According to HSE06, wz-GaN:Li,Nb with 16.7% Li and 16.7% Nb as percentages of all cation sites (cell and ions relaxed to zero stress, one Ga32Li8Nb8N48 SQS cell, single ferroelectric domain) (remark: the same calculation in r2SCAN+rVV10 missed its lab check) has a piezoelectric constant d33 of 6.1 pm/V, a piezoelectric constant d31 of -2.3 pm/V, a piezoelectric constant d15 of -2.3 pm/V and a piezoelectric constant d33,f of a clamped film (along c) of 4.09 pm/V.
At the HSE06 level, polar o-ZrO2 with 18.8% of the cations replaced by Lu and 4.69% of the O sites left vacant as compensation (at zero stress, single quasirandom Zr26Lu6O61 supercell without domain walls, tensor axes: 1 long axis, 3 along P (P = 0 in fluorite)) (remark: not checked against measurements; the polar phase is strongly distorted; functionals disagree widely) shows a piezoelectric constant d33 of 1.9 pm/V and a piezoelectric constant d33,f of a clamped film (along c) of 1.03 pm/V.